AlMe2Cl adsorbed on α-cristobalite SiO2(101) with 4.9 single silanols per nm² (coverage 0.61 per nm², intact) was studied in ωB97M-V//r2SCAN+rVV10 (remark: the same calculation in r2SCAN+rVV10 missed its lab check), where its adsorption energy referenced to half a gas-phase [AlMe2Cl]2 molecule equals -0.71 eV.

Within r2SCAN+rVV10 on rescaled rev-vdW-DF2 geometries, Cl* on Al-terminated Al3Ta(110) (1.4 Cl atoms per nm², energetically preferred site) (remark: the same calculation in rev-vdW-DF2 missed its lab check on pure metals) is found to have an adsorption energy (Cl taken from gaseous HCl minus ½ H2, negative if exothermic) of -1.62 eV.